Simulation summary

formula  space group  case  method  remark  change in the rigid work of separation per Al atom (from the pure crystal's) [eV]  peak traction (in rigid separation, estimated at r2SCAN's peak opening) [GPa]  relative change in the peak traction (from the pure crystal's, estimated at r2SCAN's peak opening) [%]
cobalt disilicide  #225  (111) cleavage through a layer of substitutional Al on Co sites, fluorite-type structure, 2.05 Al per nm² (1 per 4 primitive surface cells), charge-neutral cell, cleaved between atomic planes 1.53 Å apart, Si-terminated on both sides  r²SCAN+rVV10 on r²SCAN geometries  not checked against measurements  -0.73  30.6  -3.7
ruthenium aluminide  #221  (110) cleavage through a layer of substitutional Al on Ru sites, 1.99 Al per nm² (1 per 4 primitive surface cells), neutral cell, cut between atomic planes 2.11 Å apart, Ru and Al outermost on both faces  PBEsol on rescaled r²SCAN geometries  not checked against measurements; may be of another magnetic state  -0.90  32.9  -5.7